Computed values

NbTi2AlB (P4/mmm) by r²SCAN → density 4.787 g/cm3, average nearest-neighbor distance 2.308 Å, lattice parameter a 4.239 Å, unit-cell parameter c 4.370 Å, average distance from the Nb site to its 2 nearest neighbors 2.185 Å
SrInAlTe4 (P4/nbm) by r²SCAN → density 4.902 g/cm3, average nearest-neighbor distance 2.795 Å, lattice parameter a 8.430 Å, unit-cell parameter c 7.053 Å, average distance from the Sr site to its 8 nearest neighbors 3.515 Å
ScGe2SbS5 (Cm, No. 8) by HSE06 → density 3.682 g/cm3, average nearest-neighbor distance 2.436 Å, lattice parameter a 12.33 Å, unit cell dimension b 5.382 Å, unit-cell parameter c 8.761 Å, interaxial angle β in the conventional cell 132.9 deg
Ba3Sr3P3I2Cl (Cm, No. 8) by r²SCAN → density 4.033 g/cm3, average nearest-neighbor distance 3.162 Å, lattice parameter a 7.989 Å, unit cell dimension b 13.83 Å, unit-cell parameter c 8.310 Å, interaxial angle β in the conventional cell 108.6 deg
HfZrNbTe6 (P3m1, No. 156) by r2SCAN+rVV10 → density 7.067 g/cm3, average nearest-neighbor distance 2.862 Å, lattice parameter a 3.882 Å, unit-cell parameter c 20.31 Å, average distance from the Nb site to its 6 nearest neighbors 2.836 Å
MgZnCdSeTe2 (C2, No. 5) by r²SCAN → density 4.943 g/cm3, average nearest-neighbor distance 2.622 Å, lattice parameter a 6.264 Å, unit cell dimension b 18.44 Å, unit-cell parameter c 6.239 Å, interaxial angle β in the conventional cell 90.21 deg
Ru2CuAl9 (P-3m1, No. 164) by r²SCAN → density 4.936 g/cm3, average nearest-neighbor distance 2.667 Å, lattice parameter a 5.405 Å, unit-cell parameter c 6.762 Å, average distance from the Ru site to its 12 nearest neighbors 2.715 Å
Mo2VC (P63/mmc, No. 194) by r²SCAN → density 8.036 g/cm3, average nearest-neighbor distance 2.279 Å, lattice parameter a 2.984 Å, unit-cell parameter c 13.66 Å, average distance from the Mo site to its 3 nearest neighbors 2.107 Å
Mo3S4Se2 (P3m1, No. 156) by r2SCAN+rVV10 → density 5.664 g/cm3, average nearest-neighbor distance 2.445 Å, lattice parameter a 3.239 Å, unit-cell parameter c 18.52 Å, average distance from the Mo site to its 6 nearest neighbors 2.461 Å
MgZrCd (P4/nmm, No. 129) by r²SCAN → density 5.820 g/cm3, average nearest-neighbor distance 3.038 Å, lattice parameter a 3.201 Å, unit-cell parameter c 12.69 Å, average distance from the Cd site to its 12 nearest neighbors 3.111 Å
Y3Sc2In2N7 (R-3m, No. 166) by r²SCAN → density 6.189 g/cm3, average nearest-neighbor distance 2.347 Å, lattice parameter a 3.354 Å, unit-cell parameter c 56.52 Å, average distance from the In site to its 6 nearest neighbors 2.355 Å
Mg2Cd3O5 (Imm2, No. 44) by r²SCAN → density 5.422 g/cm3, average nearest-neighbor distance 2.050 Å, lattice parameter a 3.399 Å, unit cell dimension b 17.62 Å, unit-cell parameter c 4.765 Å, mean bond length at the Cd site for 4-fold coordination 2.191 Å